## SiO2/Si(001) (model 2), regular Si-Si bond with added H and NH2 (charge 0; 0.4 Å into the Si from the interface; nearest its centre are Si at 0.5 Å, O at 1.4 Å and O at 1.5 Å) in a stack
PBEsol on HSE06 geometries results
remark: atoms' shifts narrowly missed their lab check; one small model of the interface
initial-state O 1s binding-energy shift caused by the defect (one atom 4.8 Å from the defect's centre): -0.23 eV
initial-state Si 2p binding-energy shift caused by the defect (one atom 4.9 Å from the defect's centre): 0.00 eV
initial-state O 1s binding-energy shift caused by the defect (one atom 5.2 Å from the defect's centre): 0.15 eV
initial-state Si 2p binding-energy shift caused by the defect (one atom 5.2 Å from the defect's centre): -0.12 eV
initial-state Si 2p binding-energy shift caused by the defect (one atom 6.4 Å from the defect's centre): -0.35 eV